Simulation summary

formula, symmetry, case, theory, result
Pb3Si2C3, P3m1, in the unit cell of Ge3Si2C3, LDA, DOS near EF (about ±0.2 eV) 0.154 states/eV per atom
Nb2Si3C5, R3m, uniaxial strain ε = +2% along [0001], PBE, DOS near EF (about ±0.2 eV) 0.415 states/eV per atom
NiV2, Fm-3m, -, RPBE, DOS near EF (about ±0.2 eV) 1.979 states/eV per atom; Fermi-surface average of vF 2.229 10⁵ m/s; single-crystal elastic constant C11 159.4 GPa; single-crystal elastic constant C12 122.3 GPa; single-crystal elastic constant C44 -20.03 GPa
ReB4, Immm, "(010) biaxial strain, ε = +1.5%", optB88-vdW, DOS near EF (about ±0.2 eV) 0.217 states/eV per atom
Cs2HgPBr6, P4/mmm, -, r2SCAN, DOS near EF (about ±0.2 eV) 0.118 states/eV per atom
Ti, Im-3m, -, PW91, DOS near EF (about ±0.2 eV) 2.159 states/eV per atom; Fermi-surface average of vF 3.138 10⁵ m/s
HfSTe, -, "sheet, -0.5% biaxial strain in its plane", PBEsol, DOS near EF (about ±0.2 eV) 0.248 states/eV per atom; strain-induced change in total energy 0.691 meV per atom; average in-plane stress (tensile positive) -0.381 N/m
LaRh2InBi, I4mm, -, LDA, DOS near EF (about ±0.2 eV) 0.732 states/eV per atom
Pd3IrPt2Ge3, Pm, -3% biaxial strain in the (010) plane, r²SCAN+rVV10, DOS near EF (about ±0.2 eV) 0.264 states/eV per atom
TaNbV3Mn, R3m, "(0001) biaxial strain, ε = -2%", PBEsol, DOS near EF (about ±0.2 eV) 0.500 states/eV per atom
TiCrAlC, P-3m1, "ε_biax = +2% in the (0001) plane, all other strains zero", PBEsol, DOS near EF (about ±0.2 eV) 0.481 states/eV per atom
LaRu3Pb2, P6/mmm, at 3 GPa, optB88-vdW, DOS near EF (about ±0.2 eV) 1.099 states/eV per atom; spin polarisation in the vicinity of the Fermi level -12.06 %; largest single-site spin moment (m_max) 0.192 Bohr magnetons